WMo3Ir2Pt2 (Pmm2) by PET-OMAD-S (machine-learned potential) -> formation enthalpy -0.33 eV atom⁻¹
MgSiAs2 (magnesium silicon arsenide) (R-3m) by PBEsol -> formation enthalpy -0.16 eV atom⁻¹
Hg6S2Se3Te (P3m1) by PBEsol (remark: doubtful: it includes the strain energy of another functional's geometry) -> formation enthalpy -0.15 eV atom⁻¹
wurtzite SiGe (P63mc) by SCAN -> formation enthalpy 0.05 eV atom⁻¹